First-principles data

Task: estimate the r2SCAN ΔSCF on r2SCAN+rVV10 geometries result for a surface Si atom (bonded to H and 3 Si; 1.5 Å below the adsorbate-free surface's top heavy atom) beside reacted SiH3(NMe2) (split into C2H8FNSi (with F from the slab, with no bond to the surface) and H (on Si)) on Si(100)-(2×1) with the dangling bond of every dimer atom saturated by one F (adsorbate coverage of 0.85 per nm²) (remark: its lab check passed, but had no case like this; other products may be lower).
Answer: Si 2p3/2 binding energy (referenced to the vacuum level of the adsorbate-free surface, calibrated to one measured line) 105.68 eV, Si 2p3/2 CLS relative to the substrate component 0.14 eV, initial-state contribution to the Si 2p3/2 core-level shift relative to the substrate peak -0.14 eV and final-state (screening) contribution to the Si 2p3/2 binding energy shift from the substrate line 0.28 eV

Task: estimate the PBEsol ΔSCF on r2SCAN+rVV10 geometries result for a Si atom (in Cl5Si2; bonded to 2 Cl and Si, and to O of the surface) of the adsorbed product of the step O-H* + Si2Cl6 → O-Si(SiCl3)Cl2* + HCl (SiCl3 = trichlorosilyl) on GaAs(110) with one OH on each surface Ga atom and one H on each surface As atom (adsorbate coverage of 0.74 per nm²) (remark: its lab check passed, but had no case like this; the surface is metastable, as it has a lower form; the product may have lower forms).
Answer: Si 2p3/2 binding energy (referenced to the vacuum level of the adsorbate-free surface, calibrated to one measured line) 107.12 eV

Task: estimate the PBEsol ΔSCF on r2SCAN+rVV10 geometries result for a Si atom (bonded to 4 Mo of the surface) of reacted SiI4 (split into Si (on Mo) and 4 × I (on Mo)) on pristine Mo(110) (adsorbate coverage of 0.89 per nm²) (remark: its lab check passed, but had no case like this; other products may be lower).
Answer: Si 2p3/2 binding energy (referenced to the Fermi level, calibrated to one measured line) 98.47 eV

Task: estimate the r2SCAN ΔSCF on r2SCAN+rVV10 geometries result for a Si atom (bonded to 2 H, and to O of the surface) of intact adsorbed SiH2 on α-cristobalite SiO2(101) with 2.4 OSiMe3 and 2.4 OH per nm² (coverage 0.61 per nm²) (remark: its lab check passed, but had no case like this; one of several forms of this termination; at best metastable, as a reacted form is lower).
Answer: Si 2p3/2 binding energy (referenced to the vacuum level of the adsorbate-free surface, calibrated to one measured line) 105.06 eV, Si 2p3/2 CLS relative to the substrate component -2.78 eV, initial-state contribution to the Si 2p3/2 core-level shift relative to the substrate peak -2.36 eV and final-state (screening) contribution to the Si 2p3/2 binding energy shift from the substrate line -0.42 eV

Task: estimate the HSE06 ΔSCF on r2SCAN+rVV10 geometries result for a surface Si atom (bonded to Si and 2 Ge, and to Cl of the adsorbate; 0.6 Å below the adsorbate-free surface's top heavy atom) beside intact adsorbed AlCl3 on bare Si0.5Ge0.5(100) slab with surface dimers buckled in a p(2 × 2) pattern (adsorbate coverage of 0.82 per nm²) (remark: its lab check passed, but had no case like this; one random arrangement of the alloy).
Answer: Si 2p3/2 binding energy (referenced to the vacuum level of the adsorbate-free surface, calibrated to one measured line) 104.97 eV and Si 2p3/2 CLS relative to the substrate component 0.75 eV

Q: What does HSE06 ΔSCF on r2SCAN+rVV10 geometries give for a surface Si atom (bonded to 3 C, and to In of the adsorbate; level with the adsorbate-free surface's top heavy atom) beside reacted InMe3 (split into CH3In (on C and Si), CH3 (on Si) and CH3 (on C)) on bare 4H-polytype SiC(11-20) (adsorbate coverage of 0.93 per nm²) (remark: its lab check passed, but had no case like this; other products may be lower)?
A: The Si 2p3/2 binding energy (referenced to the vacuum level of the adsorbate-free surface, calibrated to one measured line) is 104.87 eV and the Si 2p3/2 CLS relative to the substrate component is -0.70 eV.

Task: estimate the PBEsol ΔSCF on r2SCAN+rVV10 geometries result for a surface Si atom (bonded to 3 N, and to N of the adsorbate; 0.2 Å below the adsorbate-free surface's top heavy atom) beside reacted SiH2(NEt2)2 (split into C8H21N2Si (on N and Si) and H (on Si)) on clean β-Si3N4(0001) surface (adsorbate coverage of 0.67 per nm²) (remark: its lab check passed, but had no case like this; the surface is metastable, as it has a lower form; other products may be lower).
Answer: Si 2p3/2 binding energy (referenced to the vacuum level of the adsorbate-free surface, calibrated to one measured line) 107.00 eV and Si 2p3/2 CLS relative to the substrate component 0.27 eV

Task: estimate the r2SCAN ΔSCF on r2SCAN+rVV10 geometries result for a Si atom (bonded to 3 H and Si; 2.1 Å above the adsorbate-free surface's top heavy atom) of intact adsorbed Si2H6 on fluorinated monoclinic HfO2(001), with 7.6 bridging F per nm² (coverage 0.95 per nm²) (remark: its lab check passed, but had no case like this; one of several forms of this termination; the surface is metastable, as it has a lower form).
Answer: Si 2p3/2 binding energy (referenced to the vacuum level of the adsorbate-free surface, calibrated to one measured line) 106.28 eV

Q: What does HSE06 ΔSCF on r2SCAN+rVV10 geometries give for a Si atom (in C4H13N2Si; bonded to H and 2 N, and to N of the surface) of reacted SiH(NMe2)3 (split into C4H13N2Si (on Ga and N) and C2H6N (on Ga)) on clean GaN(10-10) (adsorbate coverage of 1.01 per nm²) (remark: its lab check passed, but had no case like this; other products may be lower)?
A: The Si 2p3/2 binding energy (referenced to the vacuum level of the adsorbate-free surface, calibrated to one measured line) is 106.52 eV.

Q: What does HSE06 ΔSCF on r2SCAN+rVV10 geometries give for a Si atom (bonded to 2 H and 2 Cl) of intact adsorbed SiH2Cl2 on clean anatase TiO2(101) surface (adsorbate coverage of 0.86 per nm²) (remark: its lab check passed, but had no case like this; at best metastable, as a reacted form is lower)?
A: The Si 2p3/2 binding energy (referenced to the vacuum level of the adsorbate-free surface, calibrated to one measured line) is 108.47 eV.

Task: estimate the PBEsol ΔSCF on r2SCAN+rVV10 geometries result for a Si atom (bonded to 2 Cl, and to 3 Ir of the surface) of intact adsorbed SiCl2 on pristine Ir(111) (adsorbate coverage of 0.98 per nm²) (remark: its lab check passed, but had no case like this; at best metastable, as a reacted form is lower).
Answer: Si 2p3/2 binding energy (referenced to the Fermi level, calibrated to one measured line) 100.50 eV

Task: estimate the PBEsol ΔSCF on r2SCAN+rVV10 geometries result for a Si atom (in ClH2Si; bonded to 2 H and Cl, and to O of the surface) of reacted SiH2Cl2 (split into ClH2Si (on O) and Cl (on Al)) on pristine surface of amorphous Al2O3 (adsorbate coverage of 0.90 per nm²) (remark: its lab check passed, but had no case like this; one small patch, and a learned potential made the glass; other products may be lower).
Answer: Si 2p3/2 binding energy (referenced to the vacuum level of the adsorbate-free surface, calibrated to one measured line) 108.00 eV

Task: estimate the r2SCAN ΔSCF on r2SCAN+rVV10 geometries result for a Si atom (in H2ISi; bonded to 2 H and I, and to O of the surface) of reacted SiH2I2 (split into H2ISi (on Cu and O) and I (on Cu)) on bare Cu2O(111) (coverage 0.81 per nm²) (remark: its lab check passed, but had no case like this; another termination may be more stable; the surface is metastable, as it has a lower form; includes a rearrangement of the slab; other products may be lower; less sure, as electrons probably drifted into a level that the hole pulls down).
Answer: Si 2p3/2 binding energy (referenced to the vacuum level of the adsorbate-free surface, calibrated to one measured line) 107.01 eV

Task: estimate the r2SCAN ΔSCF on r2SCAN+rVV10 geometries result for a Si atom (bonded to 2 H and 2 N, and to N of the surface) of intact adsorbed SiH2(NHtBu)2 on distorted form of the adsorbate-free c-TaN(100) surface (adsorbate coverage of 0.65 per nm²) (remark: its lab check passed, but had no case like this; the thin slab distorts; the surface is metastable, as it has a lower form; the slab is probably too thin, so it may be 0.4 eV off).
Answer: Si 2p3/2 binding energy (referenced to the Fermi level, calibrated to one measured line) 102.42 eV

Q: What does r2SCAN ΔSCF on r2SCAN+rVV10 geometries give for a Si atom (in Cl4Si2; bonded to 2 Cl and Si, and to O of the surface; Si-Cl 2.04 Å, Si-Si 2.36 Å, Si-surface O 1.60 Å) of reacted Si2Cl6 (split into Cl4Si2 (on O) and 2 × Cl (on Ga)) on clean β-Ga2O3(010) surface (adsorbate coverage of 0.73 per nm²) (remark: its lab check passed, but had no case like this; the surface is metastable, as it has a lower form; other products may be lower)?
A: The Si 2p3/2 binding energy (referenced to the vacuum level of the adsorbate-free surface, calibrated to one measured line) is 107.47 eV.

Q: What does PBEsol ΔSCF on r2SCAN+rVV10 geometries give for a Si atom (in Cl5Si2; bonded to 2 Cl and Si, and to 2 O of the surface) of the adsorbed product of the step O-H* + Si2Cl6 → O-Si(SiCl3)Cl2* + HCl (SiCl3 = trichlorosilyl) on hydroxylated bixbyite In2O3(111), with 3.4 bridging OH per nm² (coverage 0.56 per nm²) (remark: its lab check passed, but had no case like this; the product may have lower forms)?
A: The Si 2p3/2 binding energy (referenced to the vacuum level of the adsorbate-free surface, calibrated to one measured line) is 106.47 eV.

Task: estimate the HSE06 ΔSCF on r2SCAN+rVV10 geometries result for a Si atom (bonded to 3 O and C) of intact adsorbed (3-aminopropyl)triethoxysilane on hydroxylated monoclinic ZrO2(-111), with 4.5 bridging OH per nm² (coverage 0.75 per nm²) (remark: its lab check passed, but had no case like this; a bond of the surface opens).
Answer: Si 2p3/2 binding energy (referenced to the vacuum level of the adsorbate-free surface, calibrated to one measured line) 107.14 eV

Q: What does r2SCAN ΔSCF on r2SCAN+rVV10 geometries give for a Si atom (bonded to 3 Cl and Si; one of 2 alike) of intact adsorbed Si2Cl6 on clean AlN(10-10) (adsorbate coverage of 1.08 per nm²) (remark: its lab check passed, but had no case like this; at best metastable, as a reacted form is lower; less sure, as electrons probably drifted into a level that the hole pulls down)?
A: The Si 2p3/2 binding energy (referenced to the vacuum level of the adsorbate-free surface, calibrated to one measured line) is 108.78 eV.

Task: estimate the r2SCAN ΔSCF on r2SCAN+rVV10 geometries result for a surface Si atom (bonded to 3 Co and 3 Si, and to C of the adsorbate; level with the adsorbate-free surface's top heavy atom) beside reacted AlMeCl2 (split into AlCl2 (on Co) and CH3 (on Si)) on bare CoSi2(111), ending in a Si-Co-Si trilayer (coverage 0.91 per nm²) (remark: its lab check passed, but had no case like this; other products may be lower).
Answer: Si 2p3/2 binding energy (referenced to the Fermi level, calibrated to one measured line) 98.94 eV, Si 2p3/2 CLS relative to the substrate component -0.45 eV, initial-state contribution to the Si 2p3/2 core-level shift relative to the substrate peak -0.46 eV and final-state (screening) contribution to the Si 2p3/2 binding energy shift from the substrate line 0.01 eV

Task: estimate the r2SCAN ΔSCF on r2SCAN+rVV10 geometries result for a Si atom (in Cl2HSi; bonded to H and 2 Cl, and to O of the surface) of reacted SiH2Cl2 (split into Cl2H2OSi (with OH from the slab, with no bond to the surface) and H (on Ge)) on Ge(100)(2×1) with 0.5 ML OH and 0.5 ML H paired on each dimer, with OH confined to one side of the row (adsorbate coverage of 0.78 per nm²) (remark: its lab check passed, but had no case like this; other products may be lower).
Answer: Si 2p3/2 binding energy (referenced to the vacuum level of the adsorbate-free surface, calibrated to one measured line) 107.67 eV

Q: What does PBEsol ΔSCF on r2SCAN+rVV10 geometries give for a surface Si atom (bonded to 4 Ni and Si, and to C of the adsorbate; 0.1 Å above the adsorbate-free surface's top heavy atom) beside intact adsorbed CF3 on clean NiSi(010) (Pnma setting, b the shortest axis) (adsorbate coverage of 0.89 per nm²) (remark: its lab check passed, but had no case like this; the thin slab distorts; the surface is metastable, as it has a lower form; at best metastable, as a reacted form is lower)?
A: The Si 2p3/2 binding energy (referenced to the Fermi level, calibrated to one measured line) is 99.52 eV and the Si 2p3/2 CLS relative to the substrate component is -0.24 eV.

Task: estimate the RPBE ΔSCF on r2SCAN+rVV10 geometries result for a Si atom (in Cl2Si; bonded to 2 Cl, and to N and Ti of the surface) of the adsorbed product of the step SiCl3* → SiCl2* + Cl* (earlier: Si2Cl6 dissociates at its bond to SiCl3; SiCl3 = trichlorosilyl) on clean TiN(100) (adsorbate coverage of 0.86 per nm²) (remark: its lab check passed, but had no case like this; the program warned about the relaxation's electronic state; the product may have lower forms).
Answer: Si 2p3/2 binding energy (referenced to the Fermi level, calibrated to one measured line) 101.03 eV

Task: estimate the HSE06 ΔSCF on r2SCAN+rVV10 geometries result for a Si atom (bonded to 3 H and Si, and to O of the surface) of intact adsorbed Si2H6 on hydroxylated wurtzite ZnO(0001), with 5.6 bridging OH per nm² (coverage 0.92 per nm²) (remark: its lab check passed, but had no case like this; the slab has an unscreened polarization field; the slab's own field lowers the top's lines by roughly 0.2 eV against the substrate's; at best metastable, as a reacted form is lower; a bond of the surface opens).
Answer: Si 2p3/2 binding energy (referenced to the vacuum level of the adsorbate-free surface, calibrated to one measured line) 104.30 eV

Task: estimate the HSE06 ΔSCF on r2SCAN+rVV10 geometries result for a surface Si atom (bonded to O and 3 N, and to O of the adsorbate; 1.9 Å below the adsorbate-free surface's top heavy atom) beside intact adsorbed acetone on amorphous Si2N2O with 1.7 NH2, 3.4 OH and 3.4 NH per nm² (coverage 0.85 per nm²) (remark: its lab check passed, but had no case like this; one small patch, and a learned potential made the glass; the surface is metastable, as it has a lower form).
Answer: Si 2p3/2 binding energy (referenced to the vacuum level of the adsorbate-free surface, calibrated to one measured line) 107.41 eV and Si 2p3/2 CLS relative to the substrate component 0.70 eV

Q: What does PBEsol ΔSCF on r2SCAN+rVV10 geometries give for a Si atom (in C6H18N3Si; bonded to 3 N, and to Pt of the surface) of reacted SiH(NMe2)3 (split into C6H18N3Si (on Pt) and H (on Pt)) on pristine Pt(111) (adsorbate coverage of 0.94 per nm²) (remark: its lab check passed, but had no case like this; other products may be lower)?
A: The Si 2p3/2 binding energy (referenced to the Fermi level, calibrated to one measured line) is 100.99 eV.

Task: estimate the r2SCAN ΔSCF on r2SCAN+rVV10 geometries result for a Si atom (bonded to 2 H and 2 N) of intact adsorbed SiH2(NEt2)2 on pristine Ru(0001) (adsorbate coverage of 0.63 per nm²) (remark: its lab check passed, but had no case like this; at best metastable, as a reacted form is lower; a charge-transfer final state, so the main line may lie higher).
Answer: Si 2p3/2 binding energy (referenced to the Fermi level, calibrated to one measured line) 101.14 eV